{"formula": "4H-carborundum", "sg": "P63mc", "case": "phosphorus-nitrogen pair (P_Si–N_i), most favourable atomic arrangement for each defect charge", "xc": "DD-r2SCAN", "remark": "the pair may not be bound; not checked against measurements", "ΔV_rel (q = +2, EF = EV) [Å^3]": 8.1, "relaxation volume in charge state +2 with the Fermi level at the conduction band minimum [Å^3]": 9.1, "rate of change of the formation energy with equibiaxial tensile strain in (001), charge +2, Fermi level at the top of the valence band [meV/%]": -305, "minimum ∂E_form/∂ε over orientations, uniaxial tension along [100] with lateral relaxation, charge state +2, Fermi level at Ev [meV/%]": -190, "formation energy change per unit tensile strain under [100] uniaxial stress, highest value over orientations, q = +2, EF at the valence band maximum [meV/%]": -26}
{"formula": "gaseous ScCl2(NMe2)", "case": "name: dichloro(dimethylamido)scandium", "xc": "ωB97X-D3(BJ)", "E_ZPE [eV]": 2.304}